First-principles data

According to HSE06 hybrid DFT, a manganese-for-palladium substitution (MnPd) (4-fold site) in Pd6Ge2S (P-62m) (dopant: Mn, 5.56%) has a density of states within about 0.4 eV of the Fermi level of 0.326 states/eV per atom, a spin polarisation near the Fermi level of 1.72 %, a net spin moment of the cell of 3.897 μB and a largest spin moment on one atom of 4.168 μB.

According to r2SCAN+D3(BJ), a sheet of Hf3Ti2S10 (C2/m) (1 layer) has a formation energy of -1.7 eV/atom.

According to PET-MAD-S 1.6 (machine-learned potential), Na3TeF (Pm-3m) has a bulk modulus of 35 GPa.

According to HLE16, a (0 1 0)-oriented surface of CuBSe2 (Pna21) (7.3 Å slab) has an electron affinity of 4.5 eV.